DFT results

BaPb2P2O8 [R3m] was studied in OFR2, where its orientationally averaged effective hole mass (harmonic average) equals 2.239 m0.
sodium chloride (NaCl) (biaxially strained by +2.25% in the (110) plane, cell otherwise fixed) was studied in r2SCAN, where its orientationally averaged effective hole mass (harmonic average) equals 1.470 m0, its E_strained − E_unstrained equals 2.141 meV atom⁻¹ and its average in-plane normal stress (+ tensile, − compressive) equals 1.091 GPa.
Pb2SnSSe2 [Imm2, orthorhombic] was studied in r²SCAN-L (remark: doubtful: the gap is so narrow that the bands may be inverted), where its orientationally averaged effective hole mass (harmonic average) equals 0.102 m0.
Mg2CdZnO4 [P3m1, trigonal] was studied in optPBE-vdW, where its orientationally averaged effective hole mass (harmonic average) equals 1.034 m0.
Within HSEsol, SbCr2AlO6 [R3, rhombohedral] (remark: doubtful) is found to have an orientationally averaged effective hole mass (harmonic average) of 1.857 m0.
dry ice (carbon dioxide) was studied in LAK (remark: doubtful), where its orientationally averaged effective hole mass (harmonic average) equals 5.104 m0.
CdZrSi2O7 [C2, monoclinic] (-4.5% [100] uniaxial strain) was studied in LDA (remark: doubtful), where its orientationally averaged effective hole mass (harmonic average) equals 1.883 m0.
Within r2SCAN, Al5As4Bi [I-4, tetragonal] is found to have an orientationally averaged effective hole mass (harmonic average) of 0.234 m0, a G_Hill of 40.70 GPa, an isotropic Young's modulus in the Voigt–Reuss–Hill (VRH) scheme of 102.0 GPa, an elastic modulus C11 of 114.6 GPa and an elastic modulus C12 of 41.15 GPa.
Within r2SCAN, AgCNSe [Pnnm, orthorhombic] ((010) plane strained biaxially by +1.2%) is found to have an orientationally averaged effective hole mass (harmonic average) of 0.693 m0, an E_strained − E_unstrained of 0.423 meV atom⁻¹ and an average in-plane normal stress (+ tensile, − compressive) of 0.377 GPa.
Within mBJ, Rb2KAg3Sb2 [R-3m, rhombohedral] is found to have an orientationally averaged effective hole mass (harmonic average) of 0.948 m0.
Within mTASK, NaScTe2 [P63/mmc, hexagonal] is found to have an orientationally averaged effective hole mass (harmonic average) of 0.330 m0.
C10H10Ru [Pnma, orthorhombic] was studied in r²SCAN+D3(BJ), where its orientationally averaged effective hole mass (harmonic average) equals 4.554 m0.
Within BLYP, Sc5CuSe6S2 [R3m, rhombohedral] is found to have an orientationally averaged effective hole mass (harmonic average) of 0.822 m0.
bromine (Br) [Pbcm, orthorhombic] was studied in HSE06+D3(BJ), where its orientationally averaged effective hole mass (harmonic average) equals 0.426 m0.
MgGaF5 [C2/c, monoclinic] ((100) plane strained biaxially by -3.6%) was studied in r2SCAN, where its orientationally averaged effective hole mass (harmonic average) equals 3.610 m0, its E_strained − E_unstrained equals 27.60 meV atom⁻¹ and its average in-plane normal stress (+ tensile, − compressive) equals -10.68 GPa.
CH8N4O4Te [P-1] (-2% biaxial strain in the (100) plane) was studied in rVV10, where its orientationally averaged effective hole mass (harmonic average) equals 2.818 m0, its E_strained − E_unstrained equals 0.251 meV atom⁻¹ and its average in-plane normal stress (+ tensile, − compressive) equals -0.230 GPa.
KIrSe2 [P-3m1, trigonal] was studied in GAM, where its orientationally averaged effective hole mass (harmonic average) equals 1.074 m0, its G_Hill equals 30.53 GPa, its isotropic Young's modulus in the Voigt–Reuss–Hill (VRH) scheme equals 76.51 GPa, its elastic modulus C11 equals 115.1 GPa and its elastic modulus C12 equals 34.65 GPa.
Cs2Au2SeS5 [C2, monoclinic] was studied in BLYP (remark: doubtful), where its orientationally averaged effective hole mass (harmonic average) equals 2.142 m0.
AuAlO2 [Pna21, orthorhombic] (cell parameters taken from AgAlO2) was studied in r2SCAN, where its orientationally averaged effective hole mass (harmonic average) equals 2.518 m0.
Al7NP3As3 [R3m, rhombohedral] was studied in r2SCAN, where its orientationally averaged effective hole mass (harmonic average) equals 0.376 m0.
Sr3Ga3Ge2TaO14 [P321, trigonal] was studied in r2SCAN (remark: doubtful), where its orientationally averaged effective hole mass (harmonic average) equals 3.286 m0.
YAgSe2 [R-3m, rhombohedral] was studied in rVV10 (remark: doubtful), where its orientationally averaged effective hole mass (harmonic average) equals 0.310 m0.
BaSnF6 [Fm-3m] (-0.8% biaxial strain in the (111) plane) was studied in LDA (remark: doubtful), where its orientationally averaged effective hole mass (harmonic average) equals 9.261 m0.
Within rVV10, C6H9N3S2 [P21, monoclinic] ((001) plane strained biaxially by +1.5%) (remark: doubtful) is found to have an orientationally averaged effective hole mass (harmonic average) of 4.475 m0.
Within r2SCAN, Ti2RuNiBi2 [I-42d, tetragonal] (biaxially strained by +1.6% in the (001) plane, cell otherwise fixed) is found to have an orientationally averaged effective hole mass (harmonic average) of 0.635 m0, an E_strained − E_unstrained of 8.867 meV atom⁻¹ and an average in-plane normal stress (+ tensile, − compressive) of 4.412 GPa.
C18H4F4N4S4 [P-1] (at 1.5 GPa) was studied in rVV10, where its orientationally averaged effective hole mass (harmonic average) equals 1.546 m0.
Cs6TeSO8F2 [F-43m, cubic] ((111) plane strained biaxially by +1.5%) was studied in HSE06 (remark: doubtful), where its orientationally averaged effective hole mass (harmonic average) equals 4.534 m0.
Within rMS-RPBEl, tetragonal SrSnO3 [I4/mcm] (-3.6% uniaxial strain along [110]) (remark: doubtful) is found to have an orientationally averaged effective hole mass (harmonic average) of 1.426 m0.
lithium hexafluorostannate (Li2SnF6) [P321, trigonal] ((10-10) plane strained biaxially by +1%) was studied in HSE06 (remark: doubtful), where its orientationally averaged effective hole mass (harmonic average) equals 9.130 m0.
Within PBEsol, ScAlN2 [C2/m, monoclinic] is found to have an orientationally averaged effective hole mass (harmonic average) of 0.417 m0.
Cd6SSeTe4 [P3m1, trigonal] was studied in PBEsol (remark: doubtful: the gap is so narrow that the bands may be inverted), where its orientationally averaged effective hole mass (harmonic average) equals 0.121 m0.
YbHOSe [P21/m, monoclinic] was studied in HSE06 (remark: doubtful), where its orientationally averaged effective hole mass (harmonic average) equals 0.711 m0.